{"compound": "α-cristobalite SiO2(101) with 4.9 single silanols per nm²", "system": "band of the wag of NH2 bonded to Hf (one mode per cell) at the reacting site after the step O-HfI3* + NH3 → O-HfI2(NH2)* + HI (earlier: HfI4 binds at O-H and loses I as HI), 1.6 nm² cell", "method": "r2SCAN+rVV10", "remark": "the product may have lower forms; less sure, as it couples to atoms that were held", "assigned motion's contribution to the vibrational band [%]": 76}